Simulation summary

Formula; Space group; System; Theory; Result
hexagonal IrGe; P6₃/mmc; -; r²SCAN; "density of electronic states g(E) within roughly 0.2 eV on either side of the Fermi level 0.343 states/eV per atom; average Fermi velocity 8.781 10⁵ m/s; polycrystalline shear modulus in the Voigt-Reuss-Hill approximation 77.22 GPa; Young's modulus (Voigt–Reuss–Hill average) 205.9 GPa; ΔE (vs. Pnma phase) 57.42 meV per atom; Poisson's ratio from the Hill-averaged bulk and shear moduli 0.333"
trigonal TiZrTaSe₆; P3m1; +1.5% isotropic strain within the (0001) plane; r2SCAN+rVV10; "density of electronic states g(E) within roughly 0.2 eV on either side of the Fermi level 0.379 states/eV per atom; E_strain 4.578 meV per atom; mean biaxial stress (tension positive) 2.086 GPa"